Computed values

Sn2S3Se in P-1, +0.8% equibiaxial strain in (100) by CHGNet 0.3.0+D3(BJ) (machine-learned potential) -> energy relative to the unstrained cell 0.562 meV/atom, mean in-plane stress, positive in tension 0.499 GPa